Q: What does r2SCAN meta-GGA give for hexagonal ordered Hf$_{0.5}$Ti$_{0.5}$B$_{2}$ (space group P6/mmm)?
A: The energy of formation is -1.08 eV per atom.

Task: estimate the r2SCAN meta-GGA result for tetragonal BiTh$_{2}$O$_{2}$ (space group I4/mmm).
Answer: energy of formation -2.83 eV per atom

Q: What does r2SCAN+D3 give for cubic Li$_{2}$BeH$_{4}$ (space group Fd-3m)?
A: The energy of formation is -0.30 eV per atom.

Q: What does r2SCAN meta-GGA give for RbLa2CuTeS3 (space group Cmcm)?
A: The energy of formation is -1.84 eV per atom.

Task: estimate the DFT (PBEsol) result for tetragonal Th$_{2}$Sb$_{2}$AsSe (space group P4mm).
Answer: energy of formation -1.19 eV per atom

Task: estimate the r2SCAN meta-GGA result for rhombohedral Sc$_{2}$Zr$_{2}$N$_{2}$S$_{3}$ (space group R-3m).
Answer: energy of formation -2.03 eV per atom

Task: estimate the r2SCAN meta-GGA result for hexagonal LuAlO$_{3}$ (space group P6$_{3}$/mmc).
Answer: energy of formation -3.53 eV per atom

Task: estimate the r2SCAN meta-GGA result for KLaWH9 (space group P-6m2).
Answer: energy of formation -0.28 eV per atom

Q: What does r2SCAN+rVV10 give for cubic Rb$_{2}$SiF$_{6}$ (space group Fm-3m)?
A: The energy of formation is -3.46 eV per atom.
As measured, it has a formation enthalpy of -678.4 kcal/mol (298 K).

Task: estimate the r2SCAN meta-GGA result for monoclinic Hg$_{2}$Si$_{2}$O$_{5}$ (space group C2).
Answer: energy of formation -2.08 eV per atom

Task: estimate the r2SCAN meta-GGA result for orthorhombic PtTiO$_{4}$ (space group Cmmm).
Answer: energy of formation -1.96 eV per atom

Task: estimate the vdW-DF-cx result for rhombohedral Li$_{3}$H$_{2}$ (space group R-3m).
Answer: energy of formation -0.32 eV per atom